| formula | symmetry | system | theory | remark | result |
|---|---|---|---|---|---|
| PtCoRu2Si8 | R-3m, No. 166 | - | SevenNet-0 (machine-learned potential) | - | single-crystal elastic constant C11 137.6 GPa; single-crystal elastic constant C12 150.5 GPa; single-crystal elastic constant C13 156.0 GPa; single-crystal elastic constant C33 193.3 GPa; single-crystal elastic constant C44 -21.99 GPa |
| Au4C2Ge | R3m | - | rev-vdW-DF2 | - | D_calc 13.10 g cm⁻³; average nearest-neighbor distance ⟨d_NN⟩ 2.288 Å; a-axis lattice constant 3.212 Å; c 37.64 Å; mean first-shell distance ⟨R⟩ for the Au site 2.268 Å |
| AlInO3 | R-3, No. 148 | - | MACE-MPA-0+D3(BJ) (machine-learned potential) | - | single-crystal elastic constant C44 84.91 GPa; VRH Poisson's ratio 0.299; longitudinal sound velocity v_l (polycrystalline) 7.327 km/s; S-wave velocity of the polycrystalline material 3.923 km/s; Θ_D (elastic) 593.5 K |
| IrO2 | P42/mnm | +0.75% biaxial strain in the (001) plane | vdW-DF-C09 | - | N(E) within ~0.2 eV of E_F 0.483 states/eV per atom; strain energy 1.888 meV per atom; average in-plane stress (tensile positive) 3.450 GPa |
| NiAs-type nickel bismuthide | P63/mmc, No. 194 | - | PBE | - | cell volume per atom 20 A^3/atom |
| SiPb | P63/mmc, No. 194 | - | PBE | - | formation enthalpy 0.6 eV atom⁻¹ |
| Zr2CoNaCl11 | C2/m, No. 12 | - | PBE | - | mean first-shell distance ⟨R⟩ for the Cl site 2.648 Å |
| GaIn2P3 | Imm2, No. 44 | +0.75% uniaxial strain along [100] | LDA | - | a-axis lattice constant 4.041 Å; cell length b 12.05 Å; c 5.678 Å; D_calc 4.710 g cm⁻³; average nearest-neighbor distance ⟨d_NN⟩ 2.404 Å; shortest P–X distance (X in the first shell) 2.337 Å |
| ordered PbS0.5Se0.5 | - | two-dimensional structure, +4% uniaxial strain along a shortest lattice vector | PBEsol | - | a-axis lattice constant 4.422 Å; cell length b 4.159 Å; average nearest-neighbor distance ⟨d_NN⟩ 2.715 Å; out-of-plane distance between the outermost atoms 2.768 Å; shortest Se–X distance (X in the first shell) 2.768 Å; maximum first-shell bond length around selenium 3.036 Å |
| Sc3AlO6 | Cm, No. 8 | - | PBEsol | - | formation enthalpy -3.5 eV atom⁻¹ |
| Na2LiNbO4 | P-6m2 | - | PBE | doubtful | N(E) within ~0.2 eV of E_F 0.456 states/eV per atom |
| Hf3GeO8 | C2/m | - | PBE | - | average Hf-site bond length (6 nearest neighbors) 2.090 Å |
| TiYO3 | P63/mmc, No. 194 | - | PBEsol | - | D_calc 4.914 g cm⁻³; average nearest-neighbor distance ⟨d_NN⟩ 2.032 Å; a-axis lattice constant 3.477 Å; c 11.93 Å; average Ti-site bond length (5 nearest neighbors) 1.992 Å |
| FePdCo2 | I4/mmm | +2.4% biaxial strain in the (001) plane, other dimensions held | WC | - | magnetization M 1.7 μ_B/atom |
| FeBi2ScO6 | R3, No. 146 | -2% biaxial strain in the (0001) plane | PBEsol+U | - | cell volume per atom 13 A^3/atom |
| dicalcium iron hexahydride (Ca2FeH6) | Fm-3m, No. 225 | - | r2SCAN | - | wavenumber of the lowest-lying optical phonon at the Brillouin zone centre (negative if imaginary) 217.1 cm-1 |